crystal & system & functional & remark & initial-state contribution to the Zn 1s binding energy shift from the average over Zn atoms in the defect-free film [eV] & initial-state Zn 1s core-level shift (CLS) from the same atom's binding energy in the pristine structure [eV] \\
\hline
amorphous-phase InGaZnO$_{4}$ & Zn atom (with a share of the trapped electrons; neighbours O at 1.97, 2.02 and 2.07 Å; nearest metal Zn at 2.38 Å; 2.65 Å from the defect) at interstitial H (charge -1; as a hydroxyl; nearest metals Zn at 2.5 Å, Ga at 2.7 Å, Zn at 2.7 Å, In at 2.8 Å and Zn at 2.8 Å) & DFT-r2SCAN & not checked against measurements; a learned potential made the glass; metals trap two of the electrons, and in HSE06 such forms are almost never as stable as charge +1; includes a lasting rearrangement of the glass; without the cell's charged background, about 0.2 eV higher per unit of positive charge; with the core hole its sign may differ & 0.81 & 0.78 \\